DFT results

PBEsol at r²SCAN's lattice run on 4H-CSi (No. 186), Ti–N complex (Ti(Si)–Nᵢ), 4H polytype, charge -1, Cs symmetry finished: length of the defect's N-C bond = 1.377 Å
r²SCAN+rVV10 run on p(2×2) asymmetric-dimer reconstruction of clean Si(100), N atom (bonded to 2 C and Zr) of intact adsorbed ZrCp(NMe2)3, coverage 0.85 per nm² (remark: partly dissociated, with a bond stretched by over 18%) finished: bonded N–C distance = 1.46 Å, bonded N–Zr distance = 2.10 Å, vertical distance above the highest heavy atom of the adsorbate-free surface = 3.2 Å
r²SCAN+rVV10 run on dehydrated amorphous SiO₂ with strained, exposed Si sites and 1.4 free OH/nm², N atom (in C4H12NSi; bonded to 2 C and Si; accepting an H bond from O) of reacted SiH2(NEt2)2 (split into C4H12NSi (on O) and C4H10N (on Si)), coverage 0.69 per nm² (remark: one small patch, and a learned potential made the glass; the surface is metastable, as it has a lower form; other products may be lower) finished: bonded N–C distance = 1.47 Å, bonded N–Si distance = 1.75 Å, acceptor···H separation in the H bond accepted from O–H = 1.76 Å, vertical distance above the highest heavy atom of the adsorbate-free surface = 0.9 Å
r²SCAN+rVV10 run on β-Si₃N₄(0001) slab terminated by 6.0 NH₂ and 6.0 NH per square nanometer of surface, N atom (in C9H17N2Zr; bonded to 2 C and Zr; accepting an H bond from N; one of 2 alike) of the adsorbed product of the step N-H* + ZrCp(NMe2)3 → N-Zr(C5H5)(NMe2)2* + HNMe2, coverage 0.67 per nm² (remark: the product may have lower forms) finished: bonded N–C distance = 1.45 Å, bonded N–Zr distance = 2.10 Å, acceptor···H separation in the H bond accepted from N–H = 2.36 Å, vertical distance above the highest heavy atom of the adsorbate-free surface = 2.6 Å
r²SCAN+rVV10 run on amorphous Al₂O₃ surface with OH at an areal density of 7.2 nm⁻², N atom (bonded to 2 C and Si, and to Al of the surface) of intact adsorbed SiH3(NEt2), coverage 0.90 per nm² (remark: one small patch, and a learned potential made the glass; the surface is metastable, as it has a lower form) finished: bonded N–C distance = 1.51 Å, bonded N–Si distance = 1.80 Å, distance from adsorbate N to the bonded surface Al atom = 2.12 Å, vertical distance above the highest heavy atom of the adsorbate-free surface = 0.2 Å
r²SCAN+rVV10 run on bare Ru(0001), N atom (bonded to 2 C and Sn, and to Ru of the surface; one of 2 alike) of intact adsorbed Sn(NMe2)4, coverage 0.99 per nm² (remark: partly dissociated, with a bond stretched by over 18%; at best metastable, as a reacted form is lower) finished: bonded N–C distance = 1.45 Å, bonded N–Sn distance = 2.46 Å, distance from adsorbate N to the bonded surface Ru atom = 2.13 Å, vertical distance above the highest heavy atom of the adsorbate-free surface = 2.2 Å
r²SCAN+rVV10 run on clean (111) surface of iridium, N atom (in C6H14NSi; bonded to 2 C and Si) of reacted SiH3(NiPr2) (split into C6H14NSi (on Ir) and 3 × H (on Ir)), coverage 0.98 per nm² (remark: other products may be lower) finished: bonded N–C distance = 1.48 Å, bonded N–Si distance = 1.68 Å, vertical distance above the highest heavy atom of the adsorbate-free surface = 3.4 Å
r²SCAN+rVV10 run on amorphous HfO₂ surface with OH at an areal density of 6.7 nm⁻², N atom (in C11H24HfN3; bonded to 2 C and Hf; one of 2 alike) of reacted HfCp(NMe2)3 (split into C9H17HfN2 (on O) and C2H7N (with H from the slab, with no bond to the surface)), coverage 0.84 per nm² (remark: one small patch, and a learned potential made the glass; other products may be lower) finished: bonded N–C distance = 1.45 Å, bonded N–Hf distance = 2.09 Å, vertical distance above the highest heavy atom of the adsorbate-free surface = 1.5 Å
r²SCAN+rVV10 run on amorphous InGaZnO4 with 6.9 OH per nm², N atom (bonded to 2 C and Si, and to Zn of the surface) of intact adsorbed SiMe2(NMe2)2, coverage 0.86 per nm² (remark: one small patch, and a learned potential made the glass; the surface is metastable, as it has a lower form; a bond of the surface opens) finished: bonded N–C distance = 1.49 Å, bonded N–Si distance = 1.82 Å, distance from adsorbate N to the bonded surface Zn atom = 2.13 Å, vertical distance above the highest heavy atom of the adsorbate-free surface = 0.7 Å
r²SCAN+rVV10 run on clean (010) face of orthorhombic NiSi (Pnma, shortest axis b), N atom (bonded to 2 C and Si, and to Si of the surface) of intact adsorbed SiH2(NMe2)2, coverage 0.89 per nm² (remark: the thin slab distorts; the surface is metastable, as it has a lower form) finished: bonded N–C distance = 1.48 Å, bonded N–Si distance = 1.90 Å, distance from adsorbate N to the bonded surface Si atom = 1.94 Å, vertical distance above the highest heavy atom of the adsorbate-free surface = 2.0 Å
r²SCAN+rVV10 run on clean (111) surface of aluminum, N atom (bonded to 2 C, and to Al of the surface) of intact adsorbed pyridine, coverage 0.91 per nm² finished: bonded N–C distance = 1.35 Å, distance from adsorbate N to the bonded surface Al atom = 2.08 Å, vertical distance above the highest heavy atom of the adsorbate-free surface = 2.5 Å